First-principles data

In5P2As2Sb [No. 119] by PBEsol -> volume per atom 28 Å³/atom
Ga4Al2N4SbP [Cm], +1.5% biaxial strain in the (100) plane by r2SCAN -> volume per atom 15 Å³/atom
ordered Hf0.5Ti0.5Au [No. 99] by r2SCAN -> volume per atom 18 Å³/atom
HfNbCN [P4/mmm] by PET-OMAD-S (machine-learned potential) -> volume per atom 11 Å³/atom
In2Ga2N3As [Pmm2], +2.4% biaxial strain in the (010) plane by LDA -> volume per atom 16 Å³/atom
IrIn6 [No. 123], at 3 GPa by MACE-MPA-0 (machine-learned potential) -> volume per atom 23 Å³/atom
TiNb2Mo3 [No. 38] by r2SCAN+SOC -> volume per atom 16 Å³/atom
Ag2In2Se3S [No. 6] by MS0 -> volume per atom 28 Å³/atom